Calculated properties

Compound	Symmetry	Method	Specific isochoric heat capacity cv at T = 298 K [J/g·K]
BaCl2·2H2O	P2_1/c, No. 14	r²SCAN	0.594